DFT results

Within r²SCAN, the 193Ir nuclear gamma resonance (NGR) spectrum of IrFe$_3$Zr$_2$ [R-3m, #166] is found to have an isomer shift against Ir metal (Ir) of 1.68 mm/s.